compound & system & method & remark & result \\
\hline
bare (110) face of GaAs & F atom (bonded to Ga of the surface; F-surface Ga 1.77 Å) of reacted NF3 (split into FN (on As and Ga) and 2 × F (on Ga)), adsorption density 0.74 nm⁻² & r2SCAN ΔSCF on r2SCAN+rVV10 geometries & its lab check passed, but had no case like this; other products may be lower & core-level F 1s binding energy (from the vacuum level of the adsorbate-free surface, calibrated to one measured line) 688.04 eV \\
reaction Co(tmeda)Cl* → CoCl* + tmeda* on Co(0001) & tmeda: tetramethylethylenediamine & harmonic transition-state theory on optB88-vdW//rev-vdW-DF2 & the same calculation in rev-vdW-DF2 missed its lab check on barriers; no saddle, and the path may rise further & log10 of the backward rate constant in s⁻¹ (300 °C, per site at unit coverages) 8.8 \\
beta-Ga$_{2}$O$_{3}$ (010) (clean surface) & surface Ga atom (bonded to 5 O; 1.7 Å below the adsorbate-free surface's top heavy atom) beside reacted TaCl5 (split into Cl4Ta (on Ga and O) and Cl (on Ga)), adsorption density 0.73 nm⁻² & PBEsol ΔSCF on r2SCAN+rVV10 geometries & its lab check passed, but had no case like this; the surface is metastable, as it has a lower form; other products may be lower & core-level Ga 2p3/2 binding-energy shift (relative to the substrate's own line) 0.40 eV \\
diffusion of the interstitial N along the coincidence interface of Al-terminated θ-CuAl2(001) with Ta-terminated WC-type TaN(0001) & 3:15 heterointerface supercell, azimuthal angle 15°, misfit strain of 0.1% and -3.7% accommodated in TaN & DFT (PBEsol) & the same calculation in r2SCAN missed its lab check; an idealized interface; some host atoms leave their sites in the lowest form & segregation energy from the same defect in bulk CuAl2 (negative if bound) -0.46 eV \\
wurtzite-type BeO with magnesium substituted on 41.7% of the cation sites & stress-free, single Be$_{28}$Mg$_{20}$O$_{48}$ special quasirandom structure, collective polarization reversal through the hexagonal-BN-like intermediate & HSE06 on r2SCAN+rVV10 geometries & not checked against measurements & switching barrier 164.3 meV per formula unit \\
a-GaZnO (Ga:Zn = 1:2) & Zn atom (bonded to 4 O; 3.71 Å from the defect) at an O vacancy holding two H (charge 0; as two H on metals; the missing O was bonded to 4 Zn; nearest metals Zn at 1.6 Å, Zn at 1.8 Å, Zn at 2.3 Å, Zn at 2.6 Å and Zn at 3.4 Å) & LAK on r2SCAN geometries & such values missed their lab check; a learned potential made the glass & quadrupole coupling C_Q of ⁶⁷Zn 16.2 MHz \\
In-Ga-Zn oxide (amorphous, 5:1:3 metal atomic ratio) & O atom (bonded to 2 In and 1 Zn; 3.02 Å from the defect) at interstitial H (charge +1; as a hydroxyl; nearest metals Zn at 2.3 Å, Zn at 2.4 Å, Zn at 2.6 Å, In at 2.8 Å and Zn at 3.0 Å) & HSE06 on r2SCAN geometries & such values missed their lab check; a learned potential made the glass & quadrupole coupling C_Q of ¹⁷O 4.67 MHz \\
homogeneous gas-phase silylation step BBr$_{3}$ + Si$_{2}$Cl$_{6}$ → BBr$_{2}$SiCl$_{3}$ + SiBrCl$_{3}$ & - & r2SCAN-D4//ωB97X-D3(BJ) & not checked against measurements & activation enthalpy at 298 K (from separated reactants, singlet path) 234.9 kJ/mol \\